Calculated properties

| formula | system | theory | remark | lattice thermal conductivity at 300 K with defect scattering from the mass difference only [W/(m·K)] |
|---|---|---|---|---|
| 3C-SiC | nickel dopant on a carbon site (Ni_C), q = +2, Ni relaxed off-site to a vacancy–interstitial-like geometry, no electron–phonon scattering, defect density 1e20 cm⁻³ | HSE06 (partly with r2SCAN force constants) + T-matrix and Boltzmann transport | the same calculation in r2SCAN missed its lab check on dopants that give free carriers; may not be converged in the phonon mesh; from a small supercell, whose images affect the defect strongly | 277 |